Simulation summary

D023 MnPd3 (I4/mmm), -1% biaxial strain in the (100) plane / PBEsol / calculated energy band gap: 0.00 eV
tetragonal CoPt₆In (P4/mmm), (001) plane strained biaxially by -1% / PBEsol (remark: not the ground state) / lattice strain perpendicular to the (001) planes: 1.292 %
orthorhombic BaAuO₂ (Cmmm) / SevenNet-0 (machine-learned potential) (remark: without LO-TO splitting) / highest phonon wavenumber at q = 0 (without LO–TO splitting): 526 cm-1
Ba3HfTi2O9 (Amm2), -2.25% biaxial strain in the (010) plane / PET-OMat-S (machine-learned potential) / atomic volume: 13.6 Å3/atom